First-principles data

Within LAK on r²SCAN geometries, an O atom (bonded to 1 In, 1 Ga and 1 Zn at 1.83 to 2.08 Å) in amorphous InGaZnO4 quenched at 3 K/ps (quenched sample no. 2, free of defects) (remark: such values missed their lab check; a learned potential made the glass) is found to have a C_Q(¹⁷O) of 4.26 MHz.